First-principles data

At the HSE06 level, BiAg3O4 (Amm2) (remark: doubtful: it includes the strain energy of another functional's geometry) shows an enthalpy of formation of -0.10 eV atom⁻¹.
At the PET-OMat-S (machine-learned potential) level, Pt4Cr3 (I4/mmm) (remark: without LO-TO splitting) shows a highest optical phonon frequency at Γ of 290 cm-1.
At the r²SCAN+rVV10 level, PdMoTe4 (Cm) shows a calculated density of 7.800 g cm⁻³, a ⟨dNN⟩ of 2.679 Å, a unit-cell parameter a of 13.84 Å, a unit cell dimension b of 3.734 Å, a lattice parameter c of 6.504 Å and a lattice parameter β (conventional cell) of 115.5 degrees.
According to PBEsol, CuCo2NbTi (Ama2) has a DOS within ~0.4 eV of EF of 0.864 states/eV per atom, a Hill-averaged shear modulus GH of 65.03 GPa, a Young's modulus (Voigt–Reuss–Hill average) of 175.3 GPa, a max. Γ phonon freq. (computed cell) of 308.1 cm-1, a relative energy vs. Pmc21 ordering of -2.662 meV atom⁻¹ and a Poisson's ratio from the Hill-averaged bulk and shear moduli of 0.348.